DFT results

With r2SCAN meta-GGA, we obtain for an In atom (bonded to 5 O; 2.78 Å from the defect) at interstitial H (charge -1; as a hydroxyl; nearest metals Zn at 2.3 Å, Zn at 2.4 Å, Zn at 2.5 Å, Zn at 2.5 Å and Zn at 2.5 Å) in amorphous InZnO_x (In/Zn = 1/3) (remark: such values missed their lab check, which had only other elements; a learned potential made the glass; it may ionize in a larger cell; metals trap two of the electrons, and in HSE06 such forms are almost never as stable as charge +1) a nuclear quadrupole interaction constant C_Q(¹¹⁵In) of 352 MHz and an electric field gradient asymmetry parameter of 0.26. Calculations on an In atom (bonded to 4 O at 2.09 to 2.13 Å) in amorphous In2O3 (defect-free, quenched sample 6) with LAK on r2SCAN geometries (remark: such values missed their lab check, which had only other elements; a learned potential made the glass; the sign means little, as η is near 1) yield a nuclear quadrupole interaction constant C_Q(¹¹⁵In) of -274 MHz. With LAK on r2SCAN geometries, we obtain for an In atom (bonded to 6 O at 2.10 to 2.34 Å) in amorphous InZnO_x (In/Zn = 5/1) (defect-free quenched configuration #5) (remark: such values missed their lab check, which had only other elements; a learned potential made the glass) a nuclear quadrupole interaction constant C_Q(¹¹⁵In) of -104 MHz. Calculations on an In atom (bonded to 5 O; 2.79 Å from the defect) at interstitial H (charge -1; as a hydroxyl; nearest metals Zn at 2.5 Å, In at 2.7 Å, In at 2.8 Å, In at 3.0 Å and Zn at 3.1 Å) in amorphous In-Ga-Zn oxide (In:Ga:Zn = 2:1:2) with r2SCAN meta-GGA (remark: such values missed their lab check, which had only other elements; a learned potential made the glass; metals trap two of the electrons, and in HSE06 such forms are almost never as stable as charge +1; includes a lasting rearrangement of the glass) yield a nuclear quadrupole interaction constant C_Q(¹¹⁵In) of 287 MHz and an electric field gradient asymmetry parameter of 0.43.